DFT results

crystal  symmetry  method  volume [Å³/atom]
In1 N1 Ti3  Pm-3m  AM05  14.3